DFT results

Crystal, Space group, Case, Theory, Remark, Result
orthorhombic Nb₄Pt (100) surface, "Fmmm, no. 69", 3.4 Å film, WC, doubtful, density of states within about 0.2 eV of the Fermi level 1.177 states/eV per atom
hexagonal pentavanadium trisilicide, "P6₃/mcm, no. 193", "Nb_V defect (15-fold site), 1 in 20", r²SCAN, doubtful: two programs disagree under PBEsol, net spin moment of the cell 0.620 μB
α-copper(II) pyrovanadate (010) surface, -, 10.2 Å film, WC, not the ground state, theoretical smallest direct gap 0.363 eV
MnAsS₄, -, "V_Mn (q = 0) defect in a sheet, 36-atom cell", PBEsol, -, density of states within about 0.4 eV of the Fermi level 0.346 states/eV per atom; spin polarisation near the Fermi level -17.97 %; net spin moment of the cell 8.9 μB; largest spin moment on one atom 2.396 μB
rhombohedral Ba₂GaAl, "R3m, no. 160", -, BEEF-vdW, -, density of states within about 0.4 eV of the Fermi level 0.902 states/eV per atom
VAlO3, P21/m, "(100) surface, 14.7 Å film", PBEsol+DMFT, not the ground state, largest lasting moment of a d shell in the paramagnet 1.965 μB; largest instantaneous moment of a d shell 2.197 μB
tetragonal AgCd₂GaSe₄, "I4̄2m, no. 121", "Al_Ga defect, 1 in 5", r²SCAN, -, substitution energy -0.82 eV
monoclinic Pd₂Au₈Ag, "C2/m, no. 12", -, PET-MAD-S 1.6 (machine-learned potential), -, bulk modulus 120 GPa